r²SCAN+rVV10 run on octafluorocyclobutane adsorbed on GaN(0001), with NH2 on three in four of the top Ga atoms and NH3 on the rest, coverage 0.95 per nm², intact (remark: the slab has an unscreened polarization field) finished: closest nonbonded contact between adsorbate F and surface H = 2.53 Å